Calculated properties

| Crystal | Space group | Theory | Result |
|---|---|---|---|
| triclinic C12H17ClN2OS | P-1, #2 | r2SCAN with spin–orbit coupling | valence spin splitting 0.00 meV; valence spin splitting coefficient α 0.00 eV Å; conduction spin splitting 0.00 meV; conduction spin splitting coefficient α 0.00 eV Å |
| PbBi2MgO6 | R3 | r2SCAN with spin–orbit coupling | valence spin splitting 11 meV; conduction spin splitting 54 meV; conduction spin splitting coefficient α 0.13 eV Å |
| monoclinic Al2SrBa2Sb4 | C2/m, #12 | r2SCAN with spin–orbit coupling | valence spin splitting 0.00 meV; valence spin splitting coefficient α 0.00 eV Å; conduction spin splitting 0.00 meV; conduction spin splitting coefficient α 0.00 eV Å |
| monoclinic AgKS2 | C2/c, #15 | r2SCAN with spin–orbit coupling | valence spin splitting 0.00 meV; valence spin splitting coefficient α 0.00 eV Å; conduction spin splitting 0.00 meV; conduction spin splitting coefficient α 0.00 eV Å |
| trigonal Ga2InRbCl8 | P-3, #147 | r2SCAN with spin–orbit coupling | valence spin splitting 0.00 meV; valence spin splitting coefficient α 0.00 eV Å; conduction spin splitting 0.00 meV; conduction spin splitting coefficient α 0.00 eV Å |
| triclinic Mo3MgS4 | P-1, #2 | r2SCAN with spin–orbit coupling | valence spin splitting 0.00 meV; valence spin splitting coefficient α 0.00 eV Å; conduction spin splitting 0.00 meV; conduction spin splitting coefficient α 0.00 eV Å |
| C2H9ClFeN3O3S | P-1 | r2SCAN with spin–orbit coupling | valence spin splitting 0.00 meV; valence spin splitting coefficient α 0.00 eV Å; conduction spin splitting 0.00 meV; conduction spin splitting coefficient α 0.00 eV Å |
| MgAlO(PO4) | P21/c | r2SCAN with spin–orbit coupling | valence spin splitting 0.00 meV; valence spin splitting coefficient α 0.00 eV Å; conduction spin splitting 0.00 meV; conduction spin splitting coefficient α 0.00 eV Å |
| orthorhombic AlAuTe2 | Pccm, #49 | r2SCAN with spin–orbit coupling | valence spin splitting 0.00 meV; valence spin splitting coefficient α 0.00 eV Å; conduction spin splitting 0.00 meV; conduction spin splitting coefficient α 0.00 eV Å |
| MgHgS2 | I-42d | r2SCAN with spin–orbit coupling | valence spin splitting 3 meV; valence spin splitting coefficient α 0.09 eV Å; conduction spin splitting 0.00 meV |
| K4P2S6·4H2O | P21/c | r2SCAN with spin–orbit coupling | valence spin splitting 0.00 meV; valence spin splitting coefficient α 0.00 eV Å; conduction spin splitting 0.00 meV; conduction spin splitting coefficient α 0.00 eV Å |
| BiZnF5 | C2/c | r2SCAN with spin–orbit coupling | valence spin splitting 0.00 meV; valence spin splitting coefficient α 0.00 eV Å; conduction spin splitting 0.00 meV; conduction spin splitting coefficient α 0.00 eV Å |